{"formula": "Zn4SeS3F4", "sg": "P1", "xc": "r²SCAN+D3(BJ)", "remark": "doubtful", "hole mass (harmonic mean over directions) [m_e]": 4.788}